First-principles data

## CuBS2 in I-42d
r²SCAN with the gap of HSE06, with independent particles results
Im(ñ) of the film at 365 nm: 0.04
365 nm refractive index (RI) of the film: 3.24

## Ge$_{2}$Te$_{3}$ in P-31m
r²SCAN+rVV10, with independent particles results
Im(ñ) of the film at 365 nm: 2.71
365 nm refractive index (RI) of the film: 3.69

## Au$_{6}$Ca$_{2}$Si in Fm-3m
r²SCAN, with independent particles results
Im(ñ) of the film at 365 nm: 2.08
365 nm refractive index (RI) of the film: 0.95

## CrTiAs$_{2}$ in Pmma
r²SCAN, with independent particles results
Im(ñ) of the film at 365 nm: 2.19
365 nm refractive index (RI) of the film: 2.81

## Bi$_{2}$BaO$_{4}$ in C2/m
r²SCAN+rVV10 with the gap of HSE06, with independent particles results
Im(ñ) of the film at 365 nm: 0.00
365 nm refractive index (RI) of the film: 2.47

## Y3RuI3 in P21/m
r²SCAN, with independent particles results
Im(ñ) of the film at 365 nm: 1.30
365 nm refractive index (RI) of the film: 2.55

## RhMgP in P2$_{1}$/c
r²SCAN+rVV10, with independent particles results
Im(ñ) of the film at 365 nm: 2.35
365 nm refractive index (RI) of the film: 2.65

## Cr$_{3}$RbS$_{5}$ in C2/m
r²SCAN with the gap of HSE06, with independent particles results
Im(ñ) of the film at 365 nm: 1.15
365 nm refractive index (RI) of the film: 3.25

## Zr$_{2}$Se in P6$_{3}$/mmc
r²SCAN, with independent particles results
Im(ñ) of the film at 365 nm: 2.01
365 nm refractive index (RI) of the film: 3.00

## Cu$_{4}$La$_{3}$As$_{4}$O$_{2}$ in I4/mmm
r²SCAN, with independent particles results
Im(ñ) of the film at 365 nm: 1.99
365 nm refractive index (RI) of the film: 2.34

## PdSiS$_{3}$ in C2/m
r²SCAN with the gap of HSE06, with independent particles results
Im(ñ) of the film at 365 nm: 0.25
365 nm refractive index (RI) of the film: 3.14

## Ni$_{2}$Se$_{3}$ in P-31c
r²SCAN, with independent particles results
Im(ñ) of the film at 365 nm: 2.01
365 nm refractive index (RI) of the film: 1.82

## 1T-NbTe2 in P-3m1
r²SCAN+rVV10, with independent particles results
Im(ñ) of the film at 365 nm: 1.66
365 nm refractive index (RI) of the film: 3.22

## Zr8O3N2 in R-3m
r²SCAN, with independent particles results
Im(ñ) of the film at 365 nm: 2.41
365 nm refractive index (RI) of the film: 1.87

## Ti$_{3}$N$_{2}$ in R-3c
r²SCAN, with independent particles results
Im(ñ) of the film at 365 nm: 2.32
365 nm refractive index (RI) of the film: 2.25

## AlCuY in P-62m
r²SCAN, with independent particles results
Im(ñ) of the film at 365 nm: 2.60
365 nm refractive index (RI) of the film: 2.13